Simulation summary

| formula | space group | theory | volume [Å³ per atom] |
|---|---|---|---|
| AcP | P6_3/mmc, hexagonal | r2SCAN | 31.3 |